Computed values

HSE06 gives LaCr2AlO6 (R3) (remark: not the ground state) a bulk modulus of 199 GPa.
PBEsol predicts that ordered Sn₀.₅Si₀.₅O₂ (Cmmm, #65) has a bulk modulus of 242 GPa.
SevenNet-l3i5 (machine-learned potential) predicts that Ga₃BP₂Sb₂ (Cm, #8) has a bulk modulus of 65 GPa.
r²SCAN gives Ir₇Hg intermetallic (Fm-3m, #225) (on the lattice of Ir7In) a bulk modulus of 339 GPa.